DFT results

r2SCAN+rVV10 gives CuInZrTe3 [Cmcm] a bulk-to-shear modulus ratio of 1.80, a v$_{l}$ of 3.06 km s⁻¹, a transverse acoustic velocity of 1.73 km s⁻¹, a Debye-averaged speed of sound of 1.92 km s⁻¹, a Debye temperature (Θ$_{D}$) of 191 K and a minimum lattice contribution to the thermal conductivity of 0.40 W/m·K.